Computed values

## In2Sc2YN5 [C2/m, No. 12], (100) surface plane, 18.7 Å film
DFT (PBE) results
calculated band gap Eg: 0.00 eV

## MoZrN2 [P-6m2, No. 187], (11-20) surface plane, 5.9 Å film
DFT (PBEsol) results
γ_surf: 2.38 J/m2

## SnSi5Ge3C3 [Cm, No. 8]
DFT (PBEsol) results
average distance d_avg from Ge to the 4 nearest atoms: 2.374 Å
average distance d_avg from C to the 4 nearest atoms: 2.032 Å

## ordered SnS0.5Se0.5 [Amm2, No. 38]
HSE06@PBE results
remark: doubtful: the k-points may have missed a band edge, or a crossing of bands
calculated lowest direct band-gap energy E_dir: 1.179 eV